DFT results

the reaction dmpd* → CH3C(CH2)CC(CH2)CH3* + H* on Ru(10-11) (dmpd: 2,4-dimethylpentadienyl) was studied in optB88-vdW//rev-vdW-DF2 (remark: the same calculation in rev-vdW-DF2 missed its lab check), where its transition-state energy relative to the adsorbed reactant equals 0.34 eV.
Within rev-vdW-DF2, the dissociation of adsorbed CH$_3$NH into adsorbed CH$_3$N and H on Mo(111) (remark: this method missed its lab check) is found to have a transition-state energy relative to the adsorbed reactant of 0.96 eV.